When a neutral antimony-on-germanium antisite (Sb<sub>Ge</sub>) in GeSb<sub>2</sub>Te<sub>4</sub> (space group R3m, no. 160) (28-atom simulation cell, with respect to the elemental phases) is calculated with PBE (remark: doubtful: it includes the strain energy of another functional's geometry), the defect formation energy is 0.43 eV.
When a neutral vacant hafnium site (Va<sub>Hf</sub>) (site 1 of 2) in Hf<sub>3</sub>TaNb<sub>2</sub>C<sub>6</sub> (space group P-3m1, no. 164) (36-atom simulation cell, with respect to the elemental phases) is calculated with SevenNet-0 (machine-learned potential), the defect formation energy is 5.53 eV.
When the neutral hydrogen interstitial (H<sub>i</sub>) in fcc Pt (27-atom simulation cell, with respect to the elemental phases) is calculated with PBEsol, the defect formation energy is 0.48 eV.
When a neutral Se vacancy (site 2 of 3) in InGa3TeSe3 (space group P3m1) (under -2.4% of biaxial strain in the (0001) plane (on the ordered crystal's own axes), 32-atom cell, from the pure elements) is calculated with LDA (remark: doubtful: it includes the strain energy of another functional's geometry), the defect formation energy is 1.99 eV.